compound & symmetry & theory & Mg rms displacement from equilibrium along a, ⟨u_a²⟩^(1/2), at 298 K [Å] & square root of the b-axis mean-square displacement of Mg at 298 K [Å] & square root of the c-axis mean-square displacement (MSD) of Mg at 298 K [Å] & Sn rms displacement from equilibrium along a, ⟨u_a²⟩^(1/2), at 298 K [Å] & square root of the b-axis mean-square displacement of Sn at 298 K [Å] & square root of the c-axis mean-square displacement (MSD) of Sn at 298 K [Å] \\
\hline
orthorhombic GeMg6Sn2 & Immm & r²SCAN & 0.111 & 0.110 & 0.108 & 0.096 & 0.092 & 0.090 \\